Computed values

| Compound | Space group | Functional | Magnetic moment [μB/atom] |
|---|---|---|---|
| HfGeTe4 | Cmc21 | r2SCAN+rVV10 | 0.00 |